Computed values

Compound & Space group & Case & Functional & Result \\
\hline
Bi1 Ca2 O6 Os1 & R-3 & - & r2SCAN & elastic stiffness constant C$_{44}$ 54.26 GPa; largest on-site spin moment 2.134 Bohr magnetons; Poisson's ratio from the Hill-averaged bulk and shear moduli 0.316; isotropic aggregate V$_{P}$ 5.525 km/s; polycrystalline transverse sound velocity 2.863 km/s; Debye temperature from elastic constants 397.4 K \\
C$_{7}$H$_{4}$NiO$_{2}$S$_{7}$ & C2/c & at 4 gigapascals & r²SCAN+D3(BJ) & longest H bond length in the first coordination shell 1.089 Å; volume change -15.30 % \\